Q: What does PET-OMat-S (machine-learned potential) give for CuAl8 [I4/mmm]?
A: The second-order elastic constant C44 is 27.56 GPa, the Voigt-Reuss-Hill Poisson ratio ν_VRH is 0.348, the polycrystalline P-wave velocity is 5.926 km s⁻¹, the polycrystalline transverse sound velocity is 2.864 km s⁻¹ and the Debye temperature from elastic constants is 381.9 K.

Q: What does mBJ give for Na5H4F [R-3m] (under biaxial strain of +0.5% in the (0001) plane)?
A: The calculated E_g is 7.30 eV.

Task: estimate the PBEsol result for ordered AlSe0.5S0.5 [P2/m] (remark: without LO-TO splitting).
Answer: highest phonon wavenumber at q = 0 (without LO–TO splitting) 469 cm⁻¹

Task: estimate the EAM (force field) result for CoAl4Cu3 [P3m1] (remark: doubtful: it relaxed to a cell whose proportions differ from the given one's by over 8%).
Answer: bulk modulus B_0 84 GPa

Task: estimate the HISS result for V2TiMoS8 [Pmm2].
Answer: largest local spin magnetic moment μ_spin 1.359 Bohr magnetons

Task: estimate the PET-OMat-S (machine-learned potential) result for Ba2IrO6 [Fm-3m] (+4.5% biaxial (110) strain at constant perpendicular cell length).
Answer: elastic strain energy 20.11 meV per atom and ⟨σ_∥⟩ (tension positive) 3.999 GPa

Q: What does PBEsol give for Cd3PbS4 [Pm-3m]?
A: The ΔE_f is -0.49 eV per atom.

Task: estimate the PBEsol result for Ga2Al2NP3 [Cm] (under biaxial strain of +2% in the (100) plane) (remark: doubtful).
Answer: effective mass of electrons 0.19 m_0

Task: estimate the HSE06 result for Ba2SnO2Te2 [P2_1/m].
Answer: calculated E_g^dir 2.143 eV and median energy of optical transitions 6.072 eV

Task: estimate the EAM (force field) result for FeCo2PtNi4 [Pmmm] (remark: without LO-TO splitting).
Answer: highest phonon wavenumber at q = 0 (without LO–TO splitting) 307 cm⁻¹

Task: estimate the BEEF-vdW result for Cd2Mg3S3Se2 [Imm2] (under biaxial strain of +0.8% in the (010) plane) (remark: doubtful).
Answer: hole effective mass (harmonic mean over directions) 0.528 m_0

Q: What does r2SCAN give for Sr2SiCN4 [C2/m]?
A: The calculated E_g is 1.79 eV.

Q: What does PBEsol give for Cu2ZnSnS2Se2 [P1] (P1 order with 67% unlike pairs)?
A: The cell volume per atom is 21.0 Å3/atom.

Task: estimate the MACE-MPA-0 (machine-learned potential) result for InBP2 [P-4m2].
Answer: shear modulus (VRH average) 22.87 GPa, polycrystalline Young's modulus (Hill) 62.69 GPa, second-order elastic constant C11 121.7 GPa, second-order elastic constant C12 32.67 GPa, second-order elastic constant C13 75.90 GPa and second-order elastic constant C33 143.5 GPa

Q: What does rev-vdW-DF2 give for ZnGa2SiO6 [P-6m2]?
A: The cell volume per atom is 10.7 Å3/atom.

Q: What does r2SCAN give for Sc3Co4Si4 [Immm]?
A: The ΔE_f is -0.70 eV per atom.